First-principles data

When Sr3Bi2S4Te2 (space group R-3m) is calculated with rVV10, the elastic stiffness coefficient c13 is 26.40 GPa, the elastic stiffness coefficient c33 is 53.54 GPa, the elastic stiffness coefficient c44 is 25.69 GPa and the Poisson's ratio (Voigt–Reuss–Hill average) is 0.254.
We ran DFT-r2SCAN on TlMnOSe (space group P4/nmm) and found that its V/N is 21.9 Å3/atom.
When LiSr2AuO4 (space group P4/mmm) (+2% biaxial strain in the (001) plane) is calculated with WC, the calculated lowest direct bandgap is 1.323 eV.
When RbMg3CdP3 (space group Pmm2) (on the lattice of CsMg3CdP3) is calculated with DFT-PBEsol, the ⟨dNN⟩ is 2.722 Å and the avg. NN distance at the Rb site (20 neighbors) is 4.057 Å.
We ran DFT-HSE06 on LuSbO4 (space group I4_1/amd) and found that its elastic stiffness coefficient c44 is 58.96 GPa, its Poisson's ratio (Voigt–Reuss–Hill average) is 0.323, its longitudinal sound velocity vl (polycrystalline) is 5.393 km s⁻¹, its shear sound speed (polycrystalline) is 2.759 km s⁻¹ and its θD from elastic constants is 379.2 K.
When YFeCd5 (space group P4/mmm) is calculated with DFT-HSE06 (remark: not the ground state), the V/N is 23.2 Å3/atom.
When Pt7Ni2 (space group P-31m) (spins alternating (11-20) planes) is calculated with DFT-PBEsol, the total magnetic moment per atom is 0.00 μB per atom.
We ran DFT-PBEsol on Cd2As2O7 (space group P-1) (on the lattice of Mg2As2O7) and found that its orientationally averaged effective hole mass (harmonic average) is 2.191 m0 and its median optical transition energy E_med is 8.588 eV.